Calculated properties

| Compound | System | Method | Remark | Result |
|---|---|---|---|---|
| interstitial hydrogen at the (101) twin boundary in C54 TiSi2 | boundary solute density of one atom per 0.80 nm², a, b and c assigned from shortest to longest axis | PBEsol | not checked against measurements | effect of solute on work of separation, per solute atom, Rice-Wang (positive = cohesion-enhancing, negative = embrittling), ground-state solute site on either fracture surface -0.96 eV |
| Co at the Σ11 (113)[1-10] symmetric tilt grain boundary in fcc Ir | one solute atom per 0.86 nm² | r2SCAN | only its sign was checked against measurements; may not be fully relaxed | effect of solute on work of separation, per solute atom, Rice-Wang (positive = cohesion-enhancing, negative = embrittling), ground-state solute site on either fracture surface -0.24 eV; change in ideal work of separation per area, solute in its most stable free-surface site on either side -0.04 J/m2 |
| B at the Σ11 (113)[1-10] STGB in bcc Mo | A = 0.99 nm² per solute | PBEsol | only its sign in r2SCAN was checked against measurements | Rice-Wang strengthening energy per solute atom (positive = strengthening, negative = embrittling), solute left at its as-cleaved site 0.90 eV |
| interfacial Pt in the Cu(111)/Si3N4(0001) coincidence interface (beta polymorph of Si3N4) | interfacial solute density of one atom per 0.50 nm², 9:1 surface cells in coincidence at 0°, Si3N4 side strained by -0.3% and -0.3% | r2SCAN | this method missed its lab check; an idealized interface, with no sites tried inside the Si3N4; the conductor would break within itself first; the fracture surfaces are metastable; includes a transfer of charge that parted faces wouldn't have | Rice-Wang change in work of separation per solute atom, solute on the Si3N4 fracture surface (negative if embrittling) 1.22 eV; change in ideal work of separation per unit area on solute segregation, solute remaining on the Si3N4 surface 0.39 J/m2 |
| aluminum segregated at the Mo(110)∥TiN(001) coincidence interface | interfacial solute density of one atom per 0.84 nm², 12:10 surface cells in coincidence at 26.2°, TiN side strained by -1.9% and -4.1% | r2SCAN | this method missed its lab check; an idealized interface, with no sites tried inside the TiN; the fracture surfaces are metastable | ΔW_sep per solute atom (Rice-Wang), solute on the Mo fracture surface, negative for embrittlement -1.00 eV; change in ideal work of separation per area, solute remaining on the Mo surface -0.19 J/m2 |
| Au at the Σ5 (310)[001] symmetric tilt grain boundary in fcc Cu | one solute atom per 0.81 nm² | RPBE | only its sign in r2SCAN was checked against measurements | effect of solute on work of separation, per solute atom, Rice-Wang (positive = cohesion-enhancing, negative = embrittling), ground-state solute site on either fracture surface -0.06 eV |
| Co_Al at the (211) twin boundary in θ-CuAl2 | A = 0.74 nm² per solute | r2SCAN | not checked against measurements | Rice-Wang strengthening energy per solute atom (positive = strengthening, negative = embrittling), solute left at its as-cleaved site 2.31 eV; solute-induced change in work of separation, without solute migration to a more stable surface site 0.50 J/m2; surface binding energy of the solute with respect to a substitutional site in bulk CuAl2, solute left in place on cleavage, negative for binding 1.55 eV |
| substitutional S on the Si site at the Si-terminated CoSi2(111)/β-Si3N4(0001) coincidence interface | interfacial solute density of one atom per 0.49 nm², 4:1 surface cells in coincidence at 0°, Si3N4 side strained by -1.2% and -1.2% | r2SCAN | this method missed its lab check; an idealized interface, with no sites tried inside the Si3N4; the fracture surfaces are metastable | Rice-Wang change in work of separation per solute atom, solute on the CoSi2 fracture surface (negative if embrittling) -1.90 eV; change in ideal work of separation per unit area on solute segregation, solute remaining on the CoSi2 surface -0.62 J/m2 |
| Cu→Al substitution (Cu in place of Al) at the Σ3 (112)[1-10] symmetric tilt GB in CsCl-structure NiAl | A = 0.80 nm² per solute | RPBE | not checked against measurements | effect of solute on work of separation, per solute atom, Rice-Wang (positive = cohesion-enhancing, negative = embrittling), ground-state solute site on either fracture surface 0.07 eV |
| interstitial F at the Σ5 (210)[001] symmetric tilt grain boundary in CsCl-type RuAl | one solute atom per 1.19 nm² | PBEsol | not checked against measurements | Rice-Wang strengthening energy per solute atom (positive = strengthening, negative = embrittling), solute left at its as-cleaved site -3.26 eV |
| O solute at the Σ9(114)[1-10] STGB in bcc W | A = 0.85 nm² per solute | PBEsol | only its sign in r2SCAN was checked against measurements | effect of solute on work of separation, per solute atom, Rice-Wang (positive = cohesion-enhancing, negative = embrittling), ground-state solute site on either fracture surface -1.98 eV |
| Sb in place of Si at the Σ = 5 (310) symmetric tilt grain boundary (tilt axis [001]) in fluorite CoSi2 | A = 0.89 nm² per solute | RPBE | not checked against measurements; the host has moments that may be an artifact; the fracture surfaces are metastable | Rice-Wang strengthening energy per solute atom (positive = strengthening, negative = embrittling), solute left at its as-cleaved site -0.04 eV |
| interstitial N at the coincidence interface of tetragonal WSi2(110) with N-terminated TiN(111) | interfacial solute density of one atom per 0.71 nm², 4:9 surface cells in coincidence at 0.2°, TiN side strained by 1.2% and 0.4% | PBEsol | the same calculation in r2SCAN missed its lab check; an idealized interface, with no sites tried inside the TiN; the fracture surfaces are metastable | Rice-Wang change in work of separation per solute atom, solute on the WSi2 fracture surface (negative if embrittling) -0.52 eV |
| oxygen interstitial impurity at the (101) twin interface in MnP-type NiSi | A = 1.01 nm² per solute | PBEsol | not checked against measurements; the fracture surfaces are metastable | effect of solute on work of separation, per solute atom, Rice-Wang (positive = cohesion-enhancing, negative = embrittling), ground-state solute site on either fracture surface -2.06 eV |
| P at the Cu(111)/TaN(0001) coincidence interface with N-terminated WC-type TaN | interfacial solute density of one atom per 0.66 nm², 4:3 surface cells in coincidence at 30°, TaN side strained by -0.6% and -0.6% | RPBE | the same calculation in r2SCAN missed its lab check; an idealized interface, with no sites tried inside the TaN; the fracture surfaces are metastable | Rice-Wang change in work of separation per solute atom, solute on the TaN fracture surface (negative if embrittling) -0.61 eV |
| C in place of Si at the Σ = 5 (210) symmetric tilt grain boundary (tilt axis [001]) in fluorite NiSi2 | A = 1.30 nm² per solute | r2SCAN | not checked against measurements; the cut leaves faces that lie above the crystal's plain ones | Rice-Wang strengthening energy per solute atom (positive = strengthening, negative = embrittling), solute left at its as-cleaved site 1.35 eV; solute-induced change in work of separation, without solute migration to a more stable surface site 0.17 J/m2; surface binding energy of the solute with respect to a substitutional site in bulk NiSi2, solute left in place on cleavage, negative for binding -0.96 eV |
| F at the (11-21)[1-100] symmetric tilt grain boundary of hcp Ru | A = 0.84 nm² per solute | PBEsol | only its sign in r2SCAN was checked against measurements | Rice-Wang strengthening energy per solute atom (positive = strengthening, negative = embrittling), solute left at its as-cleaved site -4.58 eV |
| boron interstitial at the coincident-site interface joining RuAl(110) to the Ta-terminated WC-type TaN(0001) face | interfacial solute density of one atom per 1.51 nm², 6:10 surface cells in coincidence at 24.7°, TaN side strained by 1.6% and -0.5% | PBEsol | the same calculation in r2SCAN missed its lab check; an idealized interface, with no sites tried inside the TaN; the conductor would break within itself first | Rice-Wang change in work of separation per solute atom, solute on the TaN fracture surface (negative if embrittling) 0.13 eV |
| Al at the coincidence interface of Ru(0001) with Ti-terminated TiN(111) | one solute atom per 1.01 nm², matched at 16:13 surface cells, rotated by 13.9°, TiN strained by 0.3% and 0.3% | RPBE | the same calculation in r2SCAN missed its lab check; an idealized interface, with no sites tried inside the TiN; the conductor would break within itself first | Rice-Wang change in work of separation per solute atom, solute on the TiN fracture surface (negative if embrittling) 0.91 eV |
| O at the coincidence interface of Mo(110) with N-terminated WC-type TaN(0001) | one solute atom per 1.05 nm², matched at 15:14 surface cells, rotated by 0.4°, TaN strained by 1.4% and -0.7% | r2SCAN | this method missed its lab check; an idealized interface, with no sites tried inside the TaN; the fracture surfaces are metastable; the host has moments that may be an artifact | Rice-Wang change in work of separation per solute atom, solute on the TaN fracture surface (negative if embrittling) -1.00 eV; change in ideal work of separation per unit area on solute segregation, solute remaining on the TaN surface -0.15 J/m2 |
| Mg at the Cu(111)/TiN(111) coincidence interface with Ti-terminated TiN | interfacial solute density of one atom per 0.66 nm², 4:3 surface cells in coincidence at 30°, TiN side strained by -2.4% and -2.4% | r2SCAN | this method missed its lab check; an idealized interface, with no sites tried inside the TiN; the conductor would break within itself first | Rice-Wang change in work of separation per solute atom, solute on the TiN fracture surface (negative if embrittling) -0.25 eV; change in ideal work of separation per unit area on solute segregation, solute remaining on the TiN surface -0.06 J/m2 |
| Cl substituting for Si at the coincidence interface of Si-terminated NiSi2(111) with Ti-terminated TiN(111) | interfacial solute density of one atom per 0.88 nm², 7:12 surface cells in coincidence at 10.9°, TiN side strained by -2.8% and -2.8% | RPBE | the same calculation in r2SCAN missed its lab check; an idealized interface, with no sites tried inside the TiN; the conductor would break within itself first | Rice-Wang change in work of separation per solute atom, solute on the TiN fracture surface (negative if embrittling) -3.93 eV |
| substitutional Si on the Sc site at the Al3Sc(111)/Ti(0001) coincidence interface | interfacial solute density of one atom per 0.87 nm², 1:4 surface cells in coincidence at 0°, titanium layer strained by -1.6% and -1.6% | PBEsol | the same calculation in r2SCAN missed its lab check; an idealized interface, with no sites tried inside the Ti; the conductor would break within itself first | ΔW_sep per solute atom (Rice-Wang), solute on the Ti fracture surface, negative for embrittlement 0.93 eV |
| interfacial S in the Mo(110)/Si3N4(0001) coincidence interface (beta polymorph of Si3N4) | interfacial solute density of one atom per 1.05 nm², 15:2 surface cells in coincidence at 19.5°, Si3N4 side strained by 3.6% and 1.5% | PBEsol | the same calculation in r2SCAN missed its lab check; an idealized interface, with no sites tried inside the Si3N4; the fracture surfaces are metastable | ΔW_sep per solute atom (Rice-Wang), solute on the Mo fracture surface, negative for embrittlement -1.92 eV |